Simulation summary

Calculations on monoclinic Nb<sub>2</sub>CoInS<sub>2</sub> in Pm, no. 6 (+3% biaxial strain in the (001) plane, other dimensions held) with SevenNet-0 (machine-learned potential) yield an elastic strain energy of 24.66 meV per atom and a ⟨σ<sub>∥</sub>⟩ (tension positive) of 6.921 GPa.
Calculations on tetragonal YPbPS in P4/mmm, no. 123 (+2.4% biaxial strain in the (001) plane, other dimensions held) with SevenNet-0 (machine-learned potential) yield a lowest zone-center optical phonon frequency (negative if imaginary) of 30.11 cm-1.
With PBE, we obtain for orthorhombic GaAlAs<sub>2</sub> in Pmn2<sub>1</sub>, no. 31 a lowest zone-center optical phonon frequency (negative if imaginary) of 72.70 cm-1.
With rVV10, we obtain for trigonal GeIn<sub>3</sub>SbSe<sub>7</sub> in P3m1, no. 156 (-0.75% biaxial strain in the (0001) plane) (remark: doubtful: the gap is so narrow that the bands may be crossed or inverted) a calculated minimum direct band gap of 0.496 eV.
Calculations on trigonal CdCu<sub>3</sub>O<sub>4</sub> in P3m1, no. 156 with HSE03 yield a calculated bandgap energy of 0.0 eV.
With rVV10, we obtain for rhombohedral MoSeTe in R3m, no. 160 a calculated bandgap energy of 0.6 eV.
Calculations on Li2NbBiO6 in R3 (+2% biaxial strain in the (0001) plane) with CHGNet 0.3.0 (machine-learned potential) yield an elastic strain energy of 3.474 meV per atom and a ⟨σ<sub>∥</sub>⟩ (tension positive) of 2.010 GPa.
With PBE+D3(BJ), we obtain for monoclinic Bi<sub>4</sub>Te<sub>3</sub>SSe<sub>2</sub> in Pm, no. 6 (-1% uniaxial strain along [001]) a unit cell dimension a of 7.372 Å, a unit-cell parameter b of 4.264 Å, a c lattice constant of 9.953 Å, a density of 7.714 g/cm^3, a mean distance to the closest neighbouring atom of 2.916 Å and a shortest Bi–neighbor distance in the first coordination shell of 2.739 Å.
With PBEsol, we obtain for rhombohedral Al<sub>2</sub>PAs in R3m, no. 160 (+1.5% biaxial strain in the (11-20) plane) a V/N of 22 Å^3/atom.
Calculations on orthorhombic Ta<sub>2</sub>W<sub>3</sub>CN<sub>4</sub> in Amm2, no. 38 with PBEsol yield a longest C–neighbour distance in the first coordination sphere of 2.224 Å.
With PBEsol, we obtain for rhombohedral Ni<sub>4</sub>GeSi in R-3m, no. 166 a density of 7.401 g/cm^3.
With rev-vdW-DF2, we obtain for orthorhombic WMo<sub>3</sub>Te<sub>8</sub> in Imm2, no. 44 (-1.5% biaxial strain in the (010) plane, other dimensions held) a mean distance to the closest neighbouring atom of 2.722 Å, a shortest Te–neighbor distance in the first coordination shell of 2.721 Å and a longest Te–neighbour distance in the first coordination sphere of 2.727 Å.
With SevenNet-0 (machine-learned potential), we obtain for Na2V3Cl8 in R-3m (remark: not the ground state) a V/N of 24 Å^3/atom.
Calculations on Co2NiSi6 in Immm (+1.5% uniaxial strain along [001]) with PBEsol yield a density of states N(E) averaged over approximately E<sub>F</sub> ± 0.2 eV of 0.237 states/eV per atom, an elastic strain energy of 2.034 meV per atom and an applied uniaxial stress (σ > 0 for tension) of 3.441 GPa.
With MACE-MPA-0 (machine-learned potential), we obtain for In4GaP4As in Imm2 a Hill shear modulus of 28.31 GPa, a polycrystalline Young's modulus (Hill) of 74.25 GPa, a Hill-averaged Poisson ratio of 0.312, a calculated Vickers hardness (empirical relation) of 4.274 GPa, a polycrystalline P-wave velocity of 4.721 km s⁻¹ and a v<sub>t</sub> (polycrystal) of 2.470 km s⁻¹.
With vdW-DF-cx, we obtain for monoclinic TaMoAs<sub>2</sub>Cl<sub>2</sub> in Cm, no. 8 a density of states N(E) averaged over approximately E<sub>F</sub> ± 0.2 eV of 0.486 states/eV per atom.
Calculations on orthorhombic HZO in Pmmn, no. 59 (+3% uniaxial strain along [010], other dimensions held) with GW (G0W0@PBE) yield a calculated bandgap energy of 5.5 eV.
With PBE, we obtain for Zr4AlN3 in P63/mmc a density of states N(E) averaged over approximately E<sub>F</sub> ± 0.4 eV of 0.269 states/eV per atom.
In the lab, unstrained CrSi2 (C40, P6222) shows an electron mass of 7 m_e (density-of-states, approximate). Calculations on hexagonal chromium disilicide in P6<sub>4</sub>22, no. 181 (+2.4% uniaxial strain along [0001], other dimensions held) with rSCAN yield a m<sub>e</sub>* of 0.90 m_e.
With PBEsol, we obtain for monoclinic Ga<sub>2</sub>NSb in Pm, no. 6 a V/N of 18 Å^3/atom.
Calculations on PdNi7 in P2/m (+1.5% biaxial strain in the (001) plane) with PBEsol yield a unit cell dimension a of 4.371 Å, a unit-cell parameter b of 2.555 Å, a c lattice constant of 8.171 Å, a density of 9.582 g/cm^3, a mean distance to the closest neighbouring atom of 2.450 Å and a shortest Pd–neighbor distance in the first coordination shell of 2.531 Å.
Calculations on GeMgO2 in P21/m with PBEsol yield a direction-averaged hole mass m<sub>h</sub> (harmonic mean) of 1.057 m_e and a maximum phonon frequency at Γ (simulation cell) of 673.1 cm-1.
Calculations on zinc-blende SiGe (-0.8% biaxial strain in the (110) plane) with WC yield a calculated minimum direct band gap of 1.612 eV.
Calculations on cubic rubidium hexabromostannate (+1% biaxial strain in the (110) plane) with PBE (remark: without LO-TO splitting) yield a highest Γ-point phonon frequency of 200 cm-1.